With r2SCAN meta-GGA, we obtain for Cd2PtSSe2 [P-3m1] an E_f of -0.43 eV atom⁻¹.

Calculations on Fe₈Co₄GaGe₃ [P4̄3m] with AM05 (remark: doubtful: it includes the strain energy of another functional's geometry) yield an E_f of -0.20 eV atom⁻¹.

Calculations on TiZrTaSe₆ [P3m1] with rVV10 yield an E_f of -1.02 eV atom⁻¹.

With DFT (PBEsol), we obtain for Pt2NiSi3 [R3m] an E_f of -0.49 eV atom⁻¹.

With DFT (PBEsol), we obtain for Ag₁₂In₃Au [Im3̄m] an E_f of -0.06 eV atom⁻¹.

Calculations on Fe₂SnSi [P4/mmm] with MACE-MPA-0 (machine-learned potential) yield an E_f of 0.00 eV atom⁻¹.

With RPA@PBEsol, we obtain for FePtPdCu [F4̄3m] (remark: doubtful: it includes the strain energy of another functional's geometry) an E_f of -0.23 eV atom⁻¹.

With DFT (PBEsol), we obtain for Ca₂Ag [Pnma] an E_f of -0.20 eV atom⁻¹.